- monoclinic chromium(III) chloride: r²SCAN+U+rVV10 mass-specific isochoric heat capacity at 298 K 0.567 J g⁻¹ K⁻¹
- B2 N4 Sr3 (Pm-3m): DFT (r2SCAN) mass-specific isochoric heat capacity at 298 K 0.491 J g⁻¹ K⁻¹